First-principles data

## BaCaCdAs2 in Cmc21, (100) surface, 6.6 Å film
HSE06 results
E_surf: 0.84 J/m²

## CrRh2 in P63/mmc
GAM results
remark: doubtful: it includes the strain energy of another functional's geometry
formation enthalpy: 0.03 eV/atom

## SnSbAs2 in #160, Cd dopant on a Sb site, site fraction 1/7
r2SCAN+rVV10+SOC results
remark: doubtful: the average over energy may be far from the value at the Fermi level itself, and can even change the other way
density of states within about 0.4 eV of the Fermi energy: 0.361 states/eV per atom

## V2MoMn in Fm-3m, (110) surface, 10.4 Å film
HSE06 results
density of states within about 0.2 eV of the Fermi energy: 0.645 states/eV per atom